First-principles data

crystal; system; method; remark; result
Ir (111), bare; RuO4 adsorbed, 1.02 nm² cell; optB88-vdW//r²SCAN+rVV10; "not checked against measurements; a lower, reacted state exists"; molecular adsorption energy (negative if bound) -2.84 eV
Nb-substituted InGaZnO4 (R3m, 11.1% of the In sublattice, 1.4×10²¹ cm⁻³); crystal with Ga and Zn in separate layers, periodic array of neutral dopants, at the undoped r2SCAN lattice, site symmetry m, no spin-orbit coupling; HSE06 on r²SCAN geometries; "this method missed its lab check; another form is close in energy, and other methods may prefer it"; "rigid-band optical mass m*_opt along c of the undoped crystal at matched electron density 0.534 m_0; conductivity effective mass perpendicular to c (pristine host, rigid-band model, same electron density) 0.424 m_0"